First-principles data

| Compound | Symmetry | Case | Theory | Remark | Result |
|---|---|---|---|---|---|
| orthorhombic Hf3O8Pb | Immm | under biaxial strain of -2% in the (001) plane | r²SCAN | - | static dielectric constant ε_0 22.5 |
| trigonal ordered TiS0.5Se0.5Te | P3m1 | - | r2SCAN+rVV10 | without LO-TO splitting | ω_max(Γ) 341 cm⁻¹ |
| V4GaC2As | P-6m2 | - | DFT-LDA | doubtful: it includes the strain energy of another functional's geometry | heat of formation -0.61 eV per atom |
| AgGeSiP3 | Cm | - | r²SCAN | - | N(E) within ~0.2 eV of E_F 0.051 states/eV per atom |
| tetragonal Ba3GaO5 | I4/mcm | - | GGA-PBEsol | - | bulk modulus 76 GPa |
| orthorhombic ordered Ga0.4Al0.6P0.8As0.2 | Imm2 | - | SevenNet-0 (machine-learned potential) | - | elastic Debye temperature θ_D 372.2 K |
| cubic NiTi2W | Fm-3m | uniaxial strain ∥ [001]: +1% | EAM (force field) | without LO-TO splitting | ω_max(Γ) 249 cm⁻¹ |
| rhombohedral CrMo3Ru2 | R-3m | - | RPA@r2SCAN | - | Cr2Ru–Mo2Ru mixing energy (Fd-3m endmembers as reference) 25.60 meV per atom |
| rhombohedral ordered Sc0.5Al0.5N | R-3m | [1-100], [11-20] shear strain component = +2.25% | AM05 | - | calculated energy gap 0.59 eV |
| tetragonal ordered Ba0.5Ca0.5F2 | I4_1/amd | - | DFT-LDA | - | electron band mass 0.50 m₀ |
| monoclinic Au2S2SiTe2Zn | C2 | - | HSE | - | lowest optical phonon frequency at Γ (imaginary shown as negative) 25.00 cm⁻¹ |
| trigonal Al5As3InSb3 | P3m1 | -1.5% equibiaxial strain in (11-20), other strain components zero | r²SCAN | - | calculated energy gap 0.83 eV |